r²SCAN gives a tetragonal ordered AlSb₀.₅P₀.₅(211) slab (I4̄2d, no. 122) a surface energy σ of 0.88 J m-2.